{"compound": "amorphous In-Zn oxide (In:Zn = 5:1)", "system": "In atom (with a share of the trapped electrons; neighbours O at 2.11, 2.17, 2.24, 2.26 and 2.34 Å; nearest metal In at 2.91 Å; 2.42 Å from the defect) at an O vacancy holding one H (charge -1; as H on metal; the missing O was bonded to 4 In; nearest metals In at 2.0 Å, In at 2.2 Å, In at 2.3 Å, In at 2.4 Å and Zn at 3.3 Å)", "method": "r2SCAN", "remark": "a learned potential made the glass; it may ionize in a larger cell; metals trap two of the electrons, and in HSE06 such forms are almost never as stable as charge +1", "sphere-projected s population difference for the same atom (defective minus defect-free)": 0.04}
{"compound": "the reaction cyclo[C(CH3)CH2CH2CH2CH]* → cyclo[C(CH3)CH2CH2CHCH]* + H* on Si-terminated ZrSi2(021) (axes c < a < b)", "method": "RPBE//rev-vdW-DF2", "remark": "not checked against measurements", "reaction energy at infinite separation of the adsorbed species [eV]": -0.26}
{"compound": "a-Ga2O3", "system": "O atom (bonded to 3 Ga; 3.80 Å from the defect) at an O vacancy holding two H (charge 0; as two H on metals; the missing O was bonded to 3 Ga; nearest metals Ga at 1.6 Å, Ga at 2.0 Å, Ga at 2.1 Å, Ga at 3.0 Å and Ga at 3.6 Å)", "method": "r2SCAN", "remark": "not checked against measurements; a learned potential made the glass; with the core hole its sign may differ", "initial-state contribution to the O 1s binding energy shift from the average over O atoms in the defect-free film [eV]": -0.30, "initial-state ΔBE(O 1s) vs. the same atom without the defect [eV]": 0.00}
{"compound": "gas-phase dissociation MgCp(iPr) → Mg(iPr) + Cp", "method": "r2SCAN-D4//ωB97X-D3(BJ)", "remark": "not checked against measurements", "bond dissociation energy at 0 K [eV]": 3.41}
{"compound": "BH2OC(CH3)(CHC(CH3)(O))(a) → BHOC(CH3)(CHC(CH3)(O))(a) + H(a) on iridium(211)", "method": "harmonic transition-state theory on r2SCAN+rVV10//rev-vdW-DF2", "remark": "the same calculation in rev-vdW-DF2 missed its lab check on barriers; a bond is so stretched that an adsorbate may be little more than its pieces; a lower, chelated state may have been missed; the path may not begin at the reactant's pose; no saddle, as the path falls straight to the products", "base-10 logarithm of the forward reaction rate constant in s⁻¹ at 200 °C": 11.0, "base-10 logarithm of the forward reaction rate constant in s⁻¹ at 300 °C": 11.3, "base-10 logarithm of the forward reaction rate constant in s⁻¹ at 400 °C": 11.5}
{"compound": "amorphous In-Ga-Zn oxide (In:Ga:Zn = 1:1:2)", "system": "O atom (bonded to 4 Zn at 1.95 to 2.03 Å), defect-free, quenched sample 8", "method": "r2SCAN", "remark": "such values missed their lab check; a learned potential made the glass", "¹⁷O quadrupole coupling C_Q (eQV_zz/h) [MHz]": -1.84, "EFG asymmetry parameter η": 0.46}
{"compound": "p(2×2)-reconstructed clean Si(100) with buckled dimers", "system": "one impact of a neutral 50 eV Ar atom, incident at 30° from the normal, on a line that passes 0.69 Å from Si at the top and 1.27 Å from Si 1.4 Å below the top, slab at 0 K, at the moment of the greatest force on the projectile", "method": "r2SCAN", "remark": "not checked against measurements; one trajectory, not a mean", "potential energy V (zero for the slab at rest with the projectile far away) [eV]": 17.09}
{"compound": "In2O3 (Ia-3) with Mn on 3.12% of the In sites (9.5×10²⁰ cm⁻³)", "system": "periodic array of neutral dopants, site beside 6 O, at the undoped r2SCAN lattice, site symmetry 2, no spin-orbit coupling", "method": "HSE06 on r2SCAN geometries", "remark": "not checked against measurements; another form is close in energy, and other methods may prefer it", "calculated mean energy of the majority-spin Mn d level in the gap relative to the VBM [eV]": 0.58, "calculated lower edge of the majority-spin in-gap Mn d band relative to the VBM [eV]": 0.57, "calculated top of the majority-spin Mn d impurity band in the band gap, measured from the valence band maximum [eV]": 0.59, "occupancy of the majority-spin in-gap Mn d level [%]": 100, "fraction on Mn of the majority-spin Mn d level in the gap [%]": 33}
{"compound": "gas-phase abstraction Ti(N(CH3)2)2Cl2 + H → Ti(CH3NCH2)(N(CH3)2)Cl2 + H2", "method": "PBE0-D3(BJ)//ωB97X-D3(BJ)", "remark": "the same calculation in ωB97M-V missed its lab check on activation energies", "ΔH‡(298 K) relative to separated reactants on the doublet surface [kJ/mol]": 1.6}
{"compound": "amorphous In-Ga-Zn oxide (In:Ga:Zn = 5:1:6)", "system": "O atom (bonded to 3 In and 1 Zn at 1.92 to 2.26 Å), defect-free, quenched sample 5", "method": "r2SCAN", "remark": "such values missed their lab check; a learned potential made the glass", "¹⁷O quadrupole coupling C_Q (eQV_zz/h) [MHz]": 2.49, "EFG asymmetry parameter η": 0.33}
{"compound": "initially bare Si-Co-Si-trilayer-terminated CoSi2(111) after adsorption of 0.9 Cl per nm²", "system": "removal of one surface atom as Co(g), periodic surface cell, 1.10 nm² in area", "method": "RPBE//r2SCAN+rVV10", "remark": "not checked against measurements; an upper bound", "lowest removal energy found among the sites, with any ligands supplied by the surface [eV]": 5.44}
{"compound": "gaseous HfH3", "system": "name: hafnium trihydride", "method": "ωB97M-V//ωB97X-D3(BJ)", "remark": "a ground state's spin is unsure", "adiabatic electron affinity (AEA) [eV]": 0.44}
{"compound": "adsorbate-free Pd(111) surface", "system": "ordered monolayer of the carboxylic acid C7H6O2 (R-COOH → RCOO* + ½ H2, R = phenyl), coverage 4.36 molecules nm⁻², 2 per surface cell", "method": "rev-vdW-DF2", "remark": "this kind of calculation missed its lab check; r2SCAN+rVV10's magnetism here may be an artefact; such changes were mostly too negative", "work function change upon coating [eV]": -1.57}
{"compound": "hydroxylated m-HfO2(-111) surface (OH coverage: 2.3 nm⁻² terminal, 2.3 nm⁻² bridging)", "system": "band of the Hf-O stretch of OH bonded to Hf (mixed with the motion of the slab's own bonds; torsion of OH bonded to Hf; one mode per cell) at the reacting site before the step O-H* + ZrCl4 → O-ZrCl3* + HCl, computational cell 1.3 nm² in area", "method": "r2SCAN+rVV10", "remark": "not checked against measurements; less sure, as it couples to atoms that were held", "IIR per cell (E ⊥ surface) [km/mol]": 1.3}
{"compound": "GaAs", "system": "Se dopant on an As site (Se_As), charge state +1", "method": "r2SCAN", "remark": "such values missed their lab check, which had only other elements; one k-point can split like atoms by about 0.3 eV", "initial-state chemical shift of the Ga 2p binding energy with respect to the defect-free host, averaged over 4 atoms located 2.6 Å from the center of the defect [eV]": 0.61}
{"compound": "slab model of the orthorhombic Pbcn Hf0.5Zr0.5O2 (101) surface (free-standing, 8 cation layers)", "system": "hkl relative to a 4.9 Å × 5.7 Å × 5.2 Å cell, alternating Hf and Zr cation planes, each surface covered with 2 H2O per 41 Å² cell", "method": "LDA on r2SCAN+rVV10 geometries", "remark": "not checked against measurements; it may have no barrier to the lower form; only metastable", "energy with respect to the bulk monoclinic (P21/c) phase and isolated H2O at 0 K [meV per cation]": 248.0}
{"compound": "VSi2", "space_group": "P6222, no. 180", "system": "S trapped at a vacancy of V", "method": "RPBE on rescaled r2SCAN geometries", "remark": "not checked against measurements", "log10 of the vacancy concentration per host atom required to trap 50% of the S at 100 °C": -50.3, "log10 of the vacancy concentration per host atom required to trap 50% of the S at 400 °C": -28.5, "log10 of the vacancy concentration per host atom required to trap 50% of the S at 800 °C": -18.3}
{"compound": "pristine Ge(100) in the p(2×2) buckled-dimer reconstruction after an uptake of 7.8 F atoms nm⁻²", "system": "recoil ejection of F from the surface, single trajectory, topmost F bonded to 1 surface Ge atom and given 5.425 eV of kinetic energy along the outward normal, 1.28 nm² supercell, T = 0 K", "method": "r2SCAN molecular dynamics", "mag. moment on the F (atomic spheres, 7.7 fs) [μB]": 0.00, "mag. moment on the F (atomic spheres, 17.56 fs) [μB]": 0.00, "mag. moment on the F (atomic spheres, 31.03 fs) [μB]": 0.49, "mag. moment on the F (atomic spheres, 45.42 fs) [μB]": 0.57, "mag. moment on the F (atomic spheres, 64.99 fs) [μB]": 0.60}
{"compound": "the reaction cyclo[CH(SiI2)CHCHCHCH]* → cyclo[CH(SiI)CHCHCHCH]* + I* on Si-terminated Mo5Si3(110)", "method": "harmonic transition-state theory on r2SCAN+rVV10//rev-vdW-DF2", "remark": "the same calculation in rev-vdW-DF2 missed its lab check on barriers; only an estimate, as no saddle converged", "base-10 logarithm of the forward reaction rate constant in s⁻¹ at 200 °C": 10.7, "base-10 logarithm of the forward reaction rate constant in s⁻¹ at 300 °C": 11.0, "base-10 logarithm of the forward reaction rate constant in s⁻¹ at 400 °C": 11.2}
{"compound": "inward diffusion of oxygen at the Si-terminated (011) face of RhSi with the MnP structure", "system": "a, b, c labelled so that b < a < c, most weakly bound adatom of the O layer at 5.1 atoms per square nanometre (4 per cell), all other adatoms left adsorbed, from the lowest-energy site on the surface to the lowest-energy site no deeper than 2.15 Å", "method": "r2SCAN+rVV10 + harmonic transition-state theory on rescaled rev-vdW-DF2 geometries and vibrations", "remark": "not checked against measurements; metastable, as a structure with a displaced host atom lies lower; the saddle leads to a state with a displaced host atom", "log10 of the rate coefficient in 1/s at 200 °C": -8.5, "log10 of the rate coefficient in 1/s at 300 °C": -4.7, "log10 of the rate coefficient in 1/s at 400 °C": -2.1}
{"compound": "wurtzite AlN co-doped with Mg (25% of cation sites) and W (8.33% of cation sites)", "system": "zero stress, single Al32Mg12W4N48 SQS, homogeneous polarization switching via the nonpolar h-BN-like phase", "method": "r2SCAN+rVV10", "remark": "not checked against measurements; an electronic state is unsure; a structure has almost no gap, so the k-mesh may be too coarse", "polarisation switching barrier [meV per formula unit]": 108.3, "energy offset of the reversed-polarization state from the starting state, without dopant migration [meV per formula unit]": 23.4}
{"compound": "decomposition of surface-bound H2O2 to surface-bound OOH and H on Mo(110) with 12.5 coadsorbed CO per nm²", "system": "slab area 1.12 × 10⁻¹⁴ cm² per cell", "method": "rev-vdW-DF2", "remark": "this method missed its lab check on clean surfaces' barriers; the barrier may be far too high, as the path may not begin at the reactant's lowest pose; only an estimate, as no saddle converged; a reactant or product has no intact minimum", "transition-state energy relative to the adsorbed reactant [eV]": 0.62}
{"compound": "the gas-phase abstraction Sc(Me-amd)3 + H → Sc(CH3NC(CH2)NCH3)(Me-amd)2 + H2", "system": "Me-amd: N,N'-dimethylacetamidinate", "method": "ωB97X-D3(BJ)", "ΔrS(298 K, 1 bar) [J/(mol K)]": 35.0, "ΔZPE of reaction [kJ/mol]": -11.7}
{"compound": "amorphous In-Zn oxide (In:Zn = 2:1)", "system": "H on metal at interstitial H (charge -1)", "method": "HSE06 on r2SCAN geometries", "remark": "such values missed their lab check, which had only other elements; a learned potential made the glass; some sites may ionize in a larger cell; some sites aren't minima in HSE06; some sites include a lasting rearrangement of the glass; most sites probably have a lower form", "²H quadrupole coupling constant magnitude C_Q averaged over the 4 sites where the ²H bonds to 2 Zn [MHz]": 0.059}
{"compound": "near-surface N out-diffusion in Cu(110)", "system": "nitrogen at 1.8 atoms per nm², moving from its lowest energy minimum at depths of 2.15 to 4.3 Å to its lowest at depths up to 2.15 Å", "method": "r2SCAN+rVV10 + harmonic transition-state theory on rescaled rev-vdW-DF2 geometries and vibrations", "remark": "the same calculation in rev-vdW-DF2 missed its lab check; a whole plane shifted sideways, so it may depend on the slab's size", "log10 of the rate coefficient in 1/s at 200 °C": 5.3, "log10 of the rate coefficient in 1/s at 300 °C": 6.7, "log10 of the rate coefficient in 1/s at 400 °C": 7.7}
{"compound": "AlBrI2* on Al-terminated D0₂₃ (tI16) ZrAl3(110)", "method": "rev-vdW-DF2", "remark": "this method missed its lab check on binding energies; some starts fell apart, so it may be short-lived", "adsorption Gibbs free energy ΔG_ads(T, p) at T = 200 °C and p = 10 Pa, harmonic approximation [eV]": -1.21, "adsorption Gibbs free energy ΔG_ads(T, p) at T = 300 °C and p = 10 Pa, harmonic approximation [eV]": -0.94, "adsorption Gibbs free energy ΔG_ads(T, p) at T = 400 °C and p = 10 Pa, harmonic approximation [eV]": -0.67}
{"compound": "wurtzite GaN", "space_group": "P63mc", "system": "P on N's site next to interstitial F, net spin 1 μB at charge 0 and 0 μB at charge -1", "method": "HISS", "remark": "one charge is never the lowest (negative U); such barriers missed their lab check, and real ones can be far lower", "height of the crossing point above the initial-state minimum in the configuration coordinate diagram, electron capture at q = 0 [eV]": 0.38, "nonradiative electron capture barrier in the Marcus approximation, charge state 0 before capture [eV]": 0.67, "height of the crossing point above the initial-state minimum in the configuration coordinate diagram, hole capture at q = -1 [eV]": 0.25, "activation barrier for capture of a hole at charge -1, Marcus model [eV]": 0.07}
{"compound": "3C-SiC", "system": "Ga dopant on a C site (Ga_C), defect charge +1, spin moment 2 μB, concentration 1·10²⁰ cm⁻³, neglecting scattering by free electrons and holes", "method": "r2SCAN + T-matrix and Boltzmann transport", "remark": "this method missed its lab check on dopants that give free carriers; the defect's scattering is probably a little low; leaves out scattering by the defect's spin or reorientation; may not be converged in the phonon mesh; rough, as its electronic state depends on the k-points", "κL (300 K, defect IFC perturbation only) [W m⁻¹ K⁻¹]": 185}
{"compound": "OH-terminated α-cristobalite SiO2(101) with 4.9 single Si-OH groups per nm²", "system": "gain peak (mostly the symmetric C-H stretch of CH3 bonded to Ga) in the infrared difference spectrum (after less before, reacting groups only, field normal to the surface, 20 cm-1 line width) of the step O-SiMe3* + GaMe3 → O-GaMe2* + SiMe4 (earlier: SiMe3(NMe2) binds at O-H and loses NMe2 as HNMe2), computational cell 1.6 nm² in area", "method": "r2SCAN+rVV10", "remark": "not checked against measurements; the product may have lower forms", "gain in integrated IR intensity per cell, taken as that of one line of matching height [km/mol]": 2.7}
{"compound": "reaction CoCp2(g) → Co(s) + 5/3 C6H6(g)", "method": "r2SCAN+rVV10//rev-vdW-DF2", "remark": "this method missed its lab check, putting depositions too far uphill", "ΔEel for the reaction [eV]": -1.68, "Gibbs reaction energy at 200 °C, all gases at 1 bar each [eV]": -1.95, "Gibbs reaction energy at 300 °C, all gases at 1 bar each [eV]": -2.01, "Gibbs reaction energy at 400 °C, all gases at 1 bar each [eV]": -2.07}
{"compound": "TiC", "space_group": "Fm-3m, no. 225", "system": "(211) surface, 15.9 Å slab, relaxed in the 1×1 cell, a cut that shares one atomic plane's atoms between the two sides, with C outermost on one side and Ti on the other", "method": "r2SCAN", "remark": "may depend on the slab's thickness; r2SCAN probably overstates the clean faces' magnetism; the clean faces are a reconstruction, which may need heat to form", "work function (on the side cut with C outermost) [eV]": 4.68, "work function (on the side cut with Ti outermost) [eV]": 3.32}
{"compound": "wurtzite CdSe (P63mc) with Al on 6.25% of the Cd sites (1.1×10²¹ cm⁻³)", "system": "periodic array of neutral dopants, at the undoped r2SCAN+rVV10 lattice, no spin-orbit coupling", "method": "LAK on r2SCAN geometries", "remark": "not checked against measurements; the Fermi level is uncertain", "Fermi energy EF above the conduction-band minimum (CBM) [eV]": 1.396}